Computed values

HSE06 on r²SCAN geometries run on amorphous gallium-zinc oxide (2:1 Ga:Zn), O atom (bonded to 2 Ga and 1 Zn at 1.83 to 1.95 Å) (the higher in coupling of 2 such), non-defective cell, melt-quench realization 5 (remark: such values missed their lab check; a learned potential made the glass) finished: electric quadrupole coupling constant C_Q of the O-17 nucleus = 5.57 MHz
LAK on r²SCAN geometries run on amorphous Ga2O3, O atom (bonded to 3 Ga; 3.19 Å from the defect) at an O vacancy (charge 0; the missing O was bonded to 3 Ga; nearest metals Ga at 2.1 Å, Ga at 2.1 Å, Ga at 2.3 Å, Ga at 3.0 Å and Ga at 3.2 Å) (remark: such values missed their lab check; a learned potential made the glass) finished: electric quadrupole coupling constant C_Q of the O-17 nucleus = 5.15 MHz
HSE06 on r²SCAN geometries run on amorphous indium-gallium oxide (2:1 In:Ga), O atom (bonded to 3 In and 1 Ga; 2.43 Å from the defect) at an O vacancy holding one H (charge -1; as H on metal; the missing O was bonded to 2 In and 1 Ga; nearest metals Ga at 1.9 Å, In at 2.2 Å, In at 2.3 Å, In at 3.0 Å and In at 3.6 Å) (remark: such values missed their lab check; a learned potential made the glass; it may ionize in a larger cell; metals trap two of the electrons, and in HSE06 such forms are almost never as stable as charge +1; includes a lasting rearrangement of the glass) finished: electric quadrupole coupling constant C_Q of the O-17 nucleus = -1.80 MHz
LAK on r²SCAN geometries run on low-density a-InGaZnO4 model with ρ = 5.53 g·cm⁻³, O atom (bonded to 2 Ga; to 2 Ga and 1 Zn without the defect; 3.51 Å from the defect) at an O vacancy (charge +2; the missing O was bonded to 1 In, 1 Ga and 2 Zn; nearest metals Zn at 1.5 Å, Ga at 2.3 Å, In at 2.4 Å, Ga at 3.2 Å and Zn at 3.3 Å) (remark: such values missed their lab check; a learned potential made the glass) finished: electric quadrupole coupling constant C_Q of the O-17 nucleus = 4.22 MHz
HSE06 on r²SCAN geometries run on amorphous gallium-zinc oxide (1:1 Ga:Zn), O atom (bonded to 2 Ga and 2 Zn; 3.00 Å from the defect) at an O vacancy holding one H (charge +1; as H on metal; the missing O was bonded to 1 Ga and 2 Zn; nearest metals Zn at 2.0 Å, Ga at 2.1 Å, Zn at 2.3 Å, Ga at 2.9 Å and Ga at 3.2 Å) (remark: such values missed their lab check; a learned potential made the glass) finished: electric quadrupole coupling constant C_Q of the O-17 nucleus = -3.97 MHz
HSE06 on r²SCAN geometries run on amorphous In-Ga-Zn oxide (In:Ga:Zn = 2:3:1), O atom (bonded to 2 In and 1 Ga; 3.66 Å from the defect) at an O vacancy (charge 0; the missing O was bonded to 2 In and 2 Ga; nearest metals In at 1.9 Å, Ga at 1.9 Å, Ga at 2.4 Å, In at 2.4 Å and In at 3.6 Å) (remark: such values missed their lab check; a learned potential made the glass) finished: electric quadrupole coupling constant C_Q of the O-17 nucleus = 6.55 MHz
r²SCAN run on amorphous indium-zinc oxide (1:5 In:Zn), O atom (bonded to 2 In and 2 Zn at 2.02 to 2.23 Å), non-defective cell, melt-quench realization 4 (remark: such values missed their lab check; a learned potential made the glass) finished: electric quadrupole coupling constant C_Q of the O-17 nucleus = 2.32 MHz, asymmetry parameter of the nuclear quadrupole interaction = 0.32
HSE06 on r²SCAN geometries run on amorphous Ga-Zn oxide (Ga:Zn = 5:1), O atom (bonded to 3 Ga at 1.85 to 1.90 Å) (the higher in coupling of 2 such), defect-free, quenched sample 3 (remark: such values missed their lab check; a learned potential made the glass) finished: electric quadrupole coupling constant C_Q of the O-17 nucleus = 6.44 MHz
HSE06 on r²SCAN geometries run on amorphous In-Zn oxide (In:Zn = 1:2), O atom (bonded to 1 In and 3 Zn; 3.62 Å from the defect) at an O vacancy holding one H (charge -1; as H on metal; the missing O was bonded to 2 In and 2 Zn; nearest metals In at 1.9 Å, Zn at 2.1 Å, Zn at 2.1 Å, In at 2.2 Å and Zn at 3.5 Å) (remark: such values missed their lab check; a learned potential made the glass; it may ionize in a larger cell; metals trap two of the electrons, and in HSE06 such forms are almost never as stable as charge +1) finished: electric quadrupole coupling constant C_Q of the O-17 nucleus = 2.62 MHz
LAK on r²SCAN geometries run on amorphous indium-zinc oxide (5:1 In:Zn), O atom (bonded to 2 In and 2 Zn; 2.54 Å from the defect) at an O vacancy with one H 3.4 Å away (charge -1; as H on metal; the missing O was bonded to 3 In and 1 Zn; the metals nearest to the vacant site are In at 1.7 Å, In at 2.0 Å, In at 2.4 Å, In at 2.5 Å and Zn at 3.7 Å) (remark: such values missed their lab check; a learned potential made the glass; the structure isn't a minimum in HSE06; it may ionize in a larger cell; metals trap two of the electrons, and in HSE06 such forms are almost never as stable as charge +1) finished: electric quadrupole coupling constant C_Q of the O-17 nucleus = -1.58 MHz
r²SCAN run on amorphous In-Ga-Zn oxide (In:Ga:Zn = 1:3:2), O atom (bonded to 2 Ga and 1 Zn; 3.42 Å from the defect) at an O vacancy with one H 2.2 Å away (charge -1; as H on metal; the missing O was bonded to 3 Ga; the metals nearest to the vacant site are Ga at 1.6 Å, Ga at 1.6 Å, Ga at 2.5 Å, Ga at 3.2 Å and Ga at 3.3 Å) (remark: such values missed their lab check; a learned potential made the glass; metals trap two of the electrons, and in HSE06 such forms are almost never as stable as charge +1) finished: electric quadrupole coupling constant C_Q of the O-17 nucleus = 3.87 MHz, asymmetry parameter of the nuclear quadrupole interaction = 0.78
r²SCAN run on amorphous In-Ga oxide (In:Ga = 1:1), O atom (bonded to 2 In and 1 Ga; 2.64 Å from the defect) at an O vacancy holding one H (charge -1; as H on metal; the missing O was bonded to 3 In and 1 Ga; nearest metals Ga at 1.5 Å, In at 2.4 Å, In at 2.4 Å, In at 2.5 Å and Ga at 3.6 Å) (remark: such values missed their lab check; a learned potential made the glass; it may ionize in a larger cell; metals trap two of the electrons, and in HSE06 such forms are almost never as stable as charge +1) finished: electric quadrupole coupling constant C_Q of the O-17 nucleus = 5.01 MHz, asymmetry parameter of the nuclear quadrupole interaction = 0.30